DFT results

Formula & Case & Theory & Remark & Result \\
\hline
gas-phase dissociation Cu(nacnac)(CO) → Cu(nacnac) + CO & nacnac: N,N'-dimethyl-2,4-pentanediiminato & B2GP-PLYP-D3(BJ)//ωB97X-D3(BJ) & not checked against measurements & BDE at 0 K 1.56 eV \\
gas-phase dissociative ionization e⁻ + Sb(NMe2)2 → Sb(NMe2) + NMe2⁺ + 2 e⁻ & - & B2GP-PLYP-D3(BJ)//ωB97X-D3(BJ) & not checked against measurements; a ground state's spin is unsure; the ion is taken intact, though it has a lower isomer & thermodynamic energy threshold E$_{thr}$ at 0 K 10.89 eV \\